DFT results

- film of hexagonal Cd(10-11) on cubic CoO(100): r2SCAN+rVV10 with HSE06 band edges (remark: this method failed a lab check: a barrier's change between two metals on one substrate) ΦBn 2.02 eV, ΦBp 1.59 eV
- tetragonal Ba2PbO4(001) with a tetragonal Cu2HgSiTe4(001) overlayer: r2SCAN+rVV10 work per unit area to separate the interface into two free surfaces 0.75 J/m^2, closest atomic contact across the interface 1.89 Å, interface dipole potential 1.76 eV
- AlxGa1−xN (x = 0.4375)/GaN heterojunction, (0001) orientation, at the in-plane lattice constant of GaN: HSE06 + SOC (remark: this method failed a lab check: barrier for holes) valence band lineup (first layer measured from the second layer) -0.286 eV
- largely disordered IrSr/amorphous Al2O3 interface: DFT-r2SCAN (remark: a learned potential made the glass) work function of the separated electrode 2.558 eV, unrelaxed work of adhesion 3.081 J/m^2
- chalcopyrite CuBS2(110) with a rutile-type RuO2(101) overlayer: r2SCAN+rVV10 closest atomic contact across the interface 1.34 Å, interface dipole potential 0.10 eV
- film of cubic TiC(100) on anticotunnite Cs2S(001): r2SCAN+rVV10 with HSE06 band edges (remark: this method failed a lab check: a barrier's change between two metals on one substrate) ΦBn 2.37 eV, ΦBp 0.85 eV
- Au3Cu on a GaN(000-1) substrate: DFT-r2SCAN interfacial energy 1.32 J/m^2
- amorphous SiO2/largely crystalline HfO2 with a layer of Ac-Mg oxide containing 75% Ac and 25% Mg: r2SCAN with HSE06's opening (remark: a learned potential made the glass) calculated energy gap of the slab 4.789 eV
- monolayer ZrSe2 on Sb(0001): r2SCAN+rVV10 with HSE06 band edges (remark: this method failed a lab check: a barrier's change between two contacts, against spectra) ΦBn 0.212 eV, ΦBp 0.83 eV
- β-(AlxGa1−x)2O3 (x = 0.25)/β-Al1.5In0.25Ga0.25O3 heterojunction, (−201) orientation, at the in-plane lattice constant of β-Al0.5Ga1.5O3: a dielectric-dependent hybrid + SOC (remark: this method failed a lab check: barrier for holes) valence band lineup (first layer measured from the second layer) 0.112 eV
- NaCl-type NdN(100) with an orthorhombic TiGe2(010) overlayer: r2SCAN+rVV10 closest atomic contact across the interface 1.89 Å, interface dipole potential 2.03 eV
- TiC(111)/4H-SiC(0001) interface with Ni substituted for Ti, 3.05·10¹⁴ at./cm²: DFT-HSE06 (remark: the cell has a built-in field; a lone dopant may differ; an idealized interface; the same calculation in r2SCAN failed its lab check on Si and Ge) barrier height for electrons (ΦB,n) 1.05 eV, valence-band Schottky barrier 2.09 eV
- tetragonal Ga2AsP(112) [zincblende (110)] with a cubic AgSbF6(110) overlayer: r2SCAN+rVV10 work per unit area to separate the interface into two free surfaces 0.48 J/m^2, closest atomic contact across the interface 2.12 Å, interface dipole potential 1.22 eV
- Al(001) on AlF3(01−12) (rhombohedral trifluoride structure): r2SCAN+rVV10 with HSE06 band edges ΦBn 2.22 eV
- I-42d AgAlS2(101) on I-42d ZnGeP2(101), fit 3: r2SCAN+rVV10 (remark: this method missed its lab check) valence band lineup (film measured from the substrate) -0.41 eV, conduction band lineup (film measured from the substrate) 0.71 eV
- NaSbO3/Sr0.5Ca0.5TiO3 on Sr0.5Ca0.5TiO3(001): a dielectric-dependent hybrid + SOC valence band lineup (first layer measured from the second layer) -1.136 eV, calculated band gap Eg of the first layer 3.639 eV, calculated band gap Eg of the second layer 3.646 eV
- orthorhombic BaCu2S2(001)/rhombohedral Ba2PCl(0001): r2SCAN+rVV10 with HSE06 band edges valence band lineup (film measured from the substrate) -0.72 eV, conduction band lineup (film measured from the substrate) -0.50 eV
- amorphous Si2Y2O7 on GaN: dielectric-dependent PBE0 (remark: a learned potential made the glass) calculated Eg,ins 7.295 eV
- film of orthorhombic WP2(010) on stannite-type Ag2ZnSnS4(103): r2SCAN+rVV10 with HSE06 band edges (remark: this method failed a lab check: a barrier's change between two metals on one substrate) ΦBn 0.21 eV, ΦBp 1.11 eV
- F-43m BeSe(110) on Ima2 Ca2Al2O5(010): r2SCAN+rVV10 work per unit area to separate the interface into two free surfaces 1.67 J/m^2, closest atomic contact across the interface 1.50 Å, interface dipole potential 1.42 eV
- Ir3Sb on amorphous HfO2: r2SCAN with HSE06 band edges (remark: a learned potential made the glass; doubtful) ΦBp 3.088 eV
- normal spinel MgIn2S4(100) with a cubic GaP(100) overlayer: r2SCAN+rVV10 work per unit area to separate the interface into two free surfaces 2.27 J/m^2, closest atomic contact across the interface 2.32 Å, interface dipole potential 0.38 eV
- hexagonal Ru7B3(10-10) with a CsCl-type TbMg(100) overlayer: r2SCAN+rVV10 work per unit area to separate the interface into two free surfaces 4.28 J/m^2, closest atomic contact across the interface 2.49 Å, contact potential difference -1.91 eV
- P-3m1 Ge2Sb2Te5(0001) on P42/nmc HfO2(101): r2SCAN+rVV10 work per unit area to separate the interface into two free surfaces 0.33 J/m^2, closest atomic contact across the interface 3.23 Å, interface dipole potential -0.14 eV